First-principles data

At the transition-state theory on r2SCAN+rVV10 (no better than guessing on published processes) level, the initial uptake of methoxo(methyl)bis(methylcyclopentadienyl)hafnium with no inhibitor on Si(110)–H (1 H per top Si) versus amorphous SiO$_{2}$ with 4.1 OH per square nanometre (precursor supplied at 10 Pa) (remark: this method missed its lab check on sticking probabilities; first steps on ideal surfaces, not a film's selectivity; one patch of a glass that a learned potential made; the reference surface relaxed to a lower form; the slab has a lower form; this approach missed its lab check on selectivity) shows a log10 of the uptake rate on H-terminated Si(110) over that on SiO$_{2}$ at 150 °C of -18.2, a log10 of the uptake rate on H-terminated Si(110) over that on SiO$_{2}$ at 250 °C of -15.2 and a log10 of the uptake rate on H-terminated Si(110) over that on SiO$_{2}$ at 350 °C of -12.6.